Calculated properties

TASK gives a near-interface Si dangling bond (three N neighbours) with an extra S, SiO₂ on Si₃N₄ (6.8 Å from interface 1 on the amorphous Si₃N₄ side) (remark: one site in one model; a metastable level in HSE06; a lower structure may be missing; the passivant also bonds to other atoms; the same calculation in HSE06 missed its lab check) a (-1/-2) charge transition level above the VBM of amorphous Si₃N₄ of 2.88 eV and a (-2/-3) charge transition level above the VBM of amorphous Si₃N₄ of 2.06 eV.